At the RPA@r2SCAN level, In2Rh [Fm-3m] shows a formation energy from the elements of -0.34 eV atom⁻¹.